P diffusion within the Σ5 symmetric tilt grain boundary with (210) boundary plane and [001] tilt axis in fcc Ir
functional: DFT-r2SCAN
remark: this method missed its lab check
energy of the substitutional P above the most stable state of P there: 0.00 eV
energy of the pair of substitutional P and a vacancy on Ir sites above the most stable state of P there: 0.85 eV
energy of the P interstitial or interstitialcy above the most stable state of P there: 0.16 eV

titanium monosilicide (TiSi) (space group Pnma, orthorhombic), Au_Si center
functional: DFT-r2SCAN
remark: not checked against measurements
solution energy (against bulk Au and bulk Si): 1.53 eV